Calculated properties

Nb₃SI₃Br₃Cl (#156) by r²SCAN+rVV10 shifted to the HSE06 gap → computed onset above band gap 0.00 eV, onset of direct absorption at 10 per μm 1.67 eV, direct absorption at 589 nm 18 per μm, efficiency of an ideal solar cell 0.5 μm thick by direct absorption 31.8 %
Cs2UBr5Cl (I4mm) by r²SCAN+U → electrons per atom (filled shells, Cs 5p) 6.0, band centre from the valence band top (filled shells, Cs 5p) -7.46 eV, electrons per atom (filled shells, U 6d) 2.3, electrons per atom (filled shells, U 5f) 2.8, band centre from the valence band top (filled shells, U 5f) -0.75 eV, electrons per atom (filled shells, Br 4p) 5.4
Na₃TlCl₆ (#5) by r²SCAN+rVV10 → electron mass (at 2° from [101]) 0.95 m_e, electron mass (along b) 1.4 m_e, electron mass (along [10−1]) 2.1 m_e
Rb2NaScBr6 (I4/m) by r²SCAN+rVV10 → volume 31.8 Å³/atom
SrAgBiSe₃ (#11) by r²SCAN+rVV10 → elastic constant (C46) -1.2 GPa
LaYNiIr (#38) by r2SCAN → states at the Fermi level per eV per atom of its element (La 5d) 0.62, states at the Fermi level per eV per atom of its element (La 4f) 0.073, states at the Fermi level per eV per atom of its element (Y 4d) 0.54, states at the Fermi level per eV per atom of its element (Ni 3d) 0.28, states at the Fermi level per eV per atom of its element (Ir 5d) 0.30
Rb₃PrBi₂Se₆ (#12) by r²SCAN+rVV10 → electron density of states mass 0.85 m_e, effective density of conduction states at 300 K 2e+19 per cm³, distance to the next conduction band 0.75 eV, hole mass 1.1 m_e, hole density of states mass 4.7 m_e, effective density of valence states at 300 K 2.5e+20 per cm³
BaIrAl₄ (#51) by r2SCAN → states at the Fermi level per eV per atom of its element (Ba 5d) 0.40, states at the Fermi level per eV per atom of its element (Ir 5d) 0.30, states at the Fermi level per eV per atom of its element (Al 3p) 0.29